Computed values

MoPt2-type WPt2, crystal structure from r²SCAN, cell edges a, b, c in order of increasing length by r²SCAN + SOC + Boltzmann transport with a constant relaxation time (remark: the same calculation in r2SCAN missed its lab check on Hall coefficients for a constant mean free path; so anisotropic that a polycrystal's value can lie far from the mean) -> weak-field ordinary Hall coefficient at 295 K with the magnetic field along the a axis 4.89 ×10⁻¹⁰ m³/C, low-field ordinary Hall constant at 295 K for a field applied along the b direction (positive if hole-like) 0.888 ×10⁻¹⁰ m³/C, ordinary weak-field Hall coefficient at 295 K with the field along the c axis (negative for electron-like carriers) 1.55 ×10⁻¹⁰ m³/C, directionally averaged low-field Hall coefficient R_0 at T = 295 K 2.44 ×10⁻¹⁰ m³/C
NiAs-type IrSn in #194, geometry optimized at the r²SCAN level by HSE06 + Boltzmann transport with a constant relaxation time (remark: the same calculation in r2SCAN missed its lab check on Hall coefficients for a constant mean free path; a component's sign depends on the scattering that is assumed) -> weak-field ordinary Hall coefficient at 295 K with the magnetic field along the a axis -0.550 ×10⁻¹⁰ m³/C, ordinary weak-field Hall coefficient at 295 K with the field along the c axis (negative for electron-like carriers) -0.183 ×10⁻¹⁰ m³/C, directionally averaged low-field Hall coefficient R_0 at T = 295 K -0.428 ×10⁻¹⁰ m³/C
Ir6Sn5B2 in #189, geometry optimized at the r²SCAN level by LAK + Boltzmann transport with a constant relaxation time (remark: the same calculation in r2SCAN missed its lab check on Hall coefficients for a constant mean free path) -> weak-field ordinary Hall coefficient at 295 K with the magnetic field along the a axis 9.79 ×10⁻¹⁰ m³/C, ordinary weak-field Hall coefficient at 295 K with the field along the c axis (negative for electron-like carriers) -1.04 ×10⁻¹⁰ m³/C, directionally averaged low-field Hall coefficient R_0 at T = 295 K 6.18 ×10⁻¹⁰ m³/C
Pd16S7 in #217, geometry optimized at the r²SCAN level by LAK + Boltzmann transport with a constant relaxation time (remark: the same calculation in r2SCAN missed its lab check on Hall coefficients for a constant mean free path) -> ordinary R_H at 295 K (low-field limit, negative if electron-like) 11.0 ×10⁻¹⁰ m³/C
La2Zn3Ge6 in Cmcm, r2SCAN structure, axes c < a < b by r²SCAN + SOC + Boltzmann transport with a constant mean free path (remark: the same calculation in r2SCAN missed its lab check; so anisotropic that a polycrystal's value can lie far from the mean) -> weak-field ordinary Hall coefficient at 295 K with the magnetic field along the a axis -16.4 ×10⁻¹⁰ m³/C, low-field ordinary Hall constant at 295 K for a field applied along the b direction (positive if hole-like) 11.8 ×10⁻¹⁰ m³/C, ordinary weak-field Hall coefficient at 295 K with the field along the c axis (negative for electron-like carriers) -27.1 ×10⁻¹⁰ m³/C, directionally averaged low-field Hall coefficient R_0 at T = 295 K -10.5 ×10⁻¹⁰ m³/C
B2 MgAu in #221, geometry optimized at the r²SCAN level by LAK + Boltzmann transport with a constant mean free path (remark: the same calculation in r2SCAN missed its lab check) -> ordinary R_H at 295 K (low-field limit, negative if electron-like) -0.387 ×10⁻¹⁰ m³/C
LuPtAl in #62, crystal structure from r2SCAN, cell edges b, a, c in order of increasing length by PBEsol + Boltzmann transport with a constant mean free path (remark: the same calculation in r2SCAN missed its lab check; the mean Hall coefficient's sign depends on the scattering that is assumed) -> weak-field ordinary Hall coefficient at 295 K with the magnetic field along the a axis -0.597 ×10⁻¹⁰ m³/C, low-field ordinary Hall constant at 295 K for a field applied along the b direction (positive if hole-like) -0.465 ×10⁻¹⁰ m³/C, ordinary weak-field Hall coefficient at 295 K with the field along the c axis (negative for electron-like carriers) 1.30 ×10⁻¹⁰ m³/C, directionally averaged low-field Hall coefficient R_0 at T = 295 K 0.078 ×10⁻¹⁰ m³/C
ZrIr3B4 in #176, geometry optimized at the r²SCAN level by PBEsol + Boltzmann transport with a constant relaxation time (remark: the same calculation in r2SCAN missed its lab check on Hall coefficients for a constant mean free path; so anisotropic that a polycrystal's value can lie far from the mean) -> weak-field ordinary Hall coefficient at 295 K with the magnetic field along the a axis -3.01 ×10⁻¹⁰ m³/C, ordinary weak-field Hall coefficient at 295 K with the field along the c axis (negative for electron-like carriers) 4.50 ×10⁻¹⁰ m³/C, directionally averaged low-field Hall coefficient R_0 at T = 295 K -0.509 ×10⁻¹⁰ m³/C
Bi3Se4 in #166, geometry optimized at the r²SCAN level by LAK + Boltzmann transport with a constant relaxation time (remark: the same calculation in r2SCAN missed its lab check on Hall coefficients for a constant mean free path; without dispersion, so weakly bound layers or chains may lie too far apart; so anisotropic that a polycrystal's value can lie far from the mean) -> weak-field ordinary Hall coefficient at 295 K with the magnetic field along the a axis -17.8 ×10⁻¹⁰ m³/C, ordinary weak-field Hall coefficient at 295 K with the field along the c axis (negative for electron-like carriers) 10.4 ×10⁻¹⁰ m³/C, directionally averaged low-field Hall coefficient R_0 at T = 295 K -8.38 ×10⁻¹⁰ m³/C
HfCuGe2 in #129, geometry optimized at the r²SCAN level by r²SCAN + SOC + Boltzmann transport with a constant relaxation time (remark: the same calculation in r2SCAN missed its lab check on Hall coefficients for a constant mean free path) -> weak-field ordinary Hall coefficient at 295 K with the magnetic field along the a axis 3.90 ×10⁻¹⁰ m³/C, ordinary weak-field Hall coefficient at 295 K with the field along the c axis (negative for electron-like carriers) -0.089 ×10⁻¹⁰ m³/C, directionally averaged low-field Hall coefficient R_0 at T = 295 K 2.57 ×10⁻¹⁰ m³/C
TaNi3 in #11, crystal structure from r²SCAN, cell edges a, b, c in order of increasing length by HSE06 + Boltzmann transport with a constant relaxation time (remark: the same calculation in r2SCAN missed its lab check on Hall coefficients for a constant mean free path; the mean Hall coefficient's sign depends on the scattering that is assumed; so anisotropic that a polycrystal's value can lie far from the mean) -> directionally averaged low-field Hall coefficient R_0 at T = 295 K 4.72 ×10⁻¹⁰ m³/C
CuBi in Pmma, r2SCAN structure, axes b < a < c by HSE06 + Boltzmann transport with a constant mean free path (remark: the same calculation in r2SCAN missed its lab check; without dispersion, so weakly bound layers or chains may lie too far apart; so anisotropic that a polycrystal's value can lie far from the mean) -> weak-field ordinary Hall coefficient at 295 K with the magnetic field along the a axis 2.86 ×10⁻¹⁰ m³/C, low-field ordinary Hall constant at 295 K for a field applied along the b direction (positive if hole-like) -8.13 ×10⁻¹⁰ m³/C, ordinary weak-field Hall coefficient at 295 K with the field along the c axis (negative for electron-like carriers) 1.42 ×10⁻¹⁰ m³/C, directionally averaged low-field Hall coefficient R_0 at T = 295 K -1.29 ×10⁻¹⁰ m³/C